Relaxed structures from a DFT study of Pd on Al's site in AlN (P63mc)

They can include metastable forms, forms that only their symmetry keeps from distorting, and reference structures, such as a clean host or a free molecule. Many lattices were held, and may come from another functional. Learned potentials proposed many of the starting structures, and made any amorphous part.

A supercell with the defect (79 Al, 80 N and 1 Pd atoms, net moment 1 μB), relaxed in HSE06:
160
Lattice="-12.4285 0 0 6.2142 -5.3817 9.9579 -1.5536 13.4542 0" pbc="T T T"
Al -12.46 1.829 0.012
Al -9.297 1.826 0.011
Al -7.759 4.492 0.001
Al -4.663 4.484 0
Al -1.564 4.496 0
Al -9.314 7.16 0.001
Al -6.212 7.177 -0.001
Al -3.116 7.167 0.001
Al -10.86 9.825 0.007
Al -1.564 9.832 0.004
Al -9.29 12.56 0.009
Al -6.213 12.561 0.003
Al -3.135 12.565 0.007
N -7.762 -0.898 1.906
N -4.659 -0.895 1.903
N -1.555 -0.896 1.904
N -9.318 1.798 1.906
N -6.216 1.791 1.899
N -3.107 1.793 1.9
N -0.004 1.799 1.907
N -10.877 4.482 1.899
N -7.765 4.484 1.902
N -4.661 4.483 1.901
N -1.556 4.486 1.9
N -9.319 7.168 1.903
N -6.213 7.175 1.902
N -3.11 7.172 1.902
N -0.001 7.175 1.899
N -10.871 9.859 1.904
N -7.766 9.866 1.901
N -4.661 9.868 1.901
N -1.554 9.862 1.902
N -10.871 -0.889 2.063
Al -10.875 0.926 2.514
Al -7.768 0.897 2.495
Al -4.661 0.898 2.491
Al -1.554 0.898 2.496
Al -9.321 3.593 2.49
Al -6.214 3.584 2.486
Al -3.107 3.587 2.488
Al -0.003 3.594 2.493
Al -10.877 6.277 2.486
Al -7.764 6.277 2.491
Al -4.662 6.276 2.49
Al -1.554 6.279 2.488
Al -9.317 8.963 2.487
Al -6.213 8.969 2.488
Al -3.109 8.967 2.487
Al 0 8.969 2.493
Al -10.851 11.646 2.511
Al -1.571 11.649 2.509
Al -7.761 11.66 2.492
Al -4.662 11.662 2.491
N -9.311 -1.799 4.408
N -6.212 -1.79 4.389
N -3.107 -1.79 4.389
N -0.008 -1.799 4.406
N -7.768 0.898 4.394
N -4.66 0.898 4.391
N -1.552 0.898 4.394
N 1.553 0.91 4.41
N -9.323 3.589 4.387
N -6.214 3.583 4.383
N -3.104 3.586 4.386
N -0.001 3.591 4.393
N -7.765 6.279 4.394
N -4.661 6.277 4.393
N -1.552 6.278 4.386
N 1.551 6.278 4.385
N -9.322 8.969 4.384
N -6.214 8.97 4.392
N -3.106 8.97 4.384
N -0.001 8.97 4.393
Al -7.763 -0.895 4.987
Al -4.66 -0.896 4.981
Al -1.556 -0.895 4.986
Al 1.554 -0.896 4.972
Al -9.319 1.798 4.987
Al -6.214 1.793 4.981
Al -3.107 1.793 4.98
Al -0.003 1.799 4.988
Al -7.767 4.478 4.969
Al -4.66 4.476 4.969
Al -1.555 4.486 4.98
Al 1.553 4.486 4.98
Al -9.326 7.177 4.968
Al -6.213 7.176 4.978
Al -3.103 7.177 4.97
Al 0 7.175 4.977
Al -7.773 9.87 4.969
Al -4.656 9.87 4.97
Al -1.555 9.862 4.985
Al 1.554 9.861 4.985
N -6.226 -3.582 6.863
N -3.099 -3.583 6.865
N -0.001 -3.59 6.884
N 3.103 -3.589 6.883
N -7.77 -0.894 6.883
N -4.661 -0.9 6.881
N -1.554 -0.896 6.883
N 1.552 -0.897 6.877
N -6.214 1.79 6.88
N -3.107 1.789 6.879
N -0.002 1.796 6.885
N 3.106 1.793 6.883
N -7.767 4.47 6.861
N -4.66 4.468 6.86
N -1.556 4.484 6.881
N 1.554 4.485 6.88
N -9.331 7.181 6.862
N -6.213 7.176 6.897
N -3.099 7.18 6.863
N -0.001 7.176 6.876
Al -7.787 6.265 7.434
Al -4.641 6.261 7.437
Al -6.217 8.993 7.435
Al -6.218 -1.791 7.469
Al -3.105 -1.792 7.47
Al 0 -1.794 7.466
Al 3.104 -1.792 7.466
Al -7.769 0.899 7.471
Al -4.66 0.895 7.469
Al -1.553 0.897 7.471
Al 1.552 0.896 7.467
Al -6.214 3.585 7.463
Al -3.107 3.582 7.47
Al 0 3.59 7.471
Al 3.107 3.586 7.47
Al -1.552 6.28 7.467
Al 1.551 6.281 7.467
Al -3.109 8.968 7.465
Al -0.002 8.968 7.469
Al 3.105 8.97 7.464
N -4.666 -4.281 9.315
N -4.496 6.17 9.305
N 4.503 6.18 9.302
N -1.554 -4.484 9.369
N 1.552 -4.482 9.37
N 4.655 -4.48 9.368
N -6.23 -1.769 9.368
N -3.095 -1.771 9.37
N 0.001 -1.795 9.369
N 3.103 -1.79 9.369
N -4.66 0.896 9.37
N -1.545 0.896 9.37
N 1.55 0.892 9.369
N 4.655 0.903 9.371
N -6.213 3.581 9.366
N -3.092 3.559 9.37
N 0.003 3.588 9.371
N 3.094 3.567 9.37
N -1.534 6.278 9.368
N 1.537 6.281 9.367
Pd -6.208 7.182 9.948
Al 0.001 -3.586 9.956
Al 3.101 -3.583 9.957
Al -4.663 -0.897 9.956
Al -6.215 1.789 9.956
Al -1.552 4.482 9.956
Al 1.554 4.486 9.956
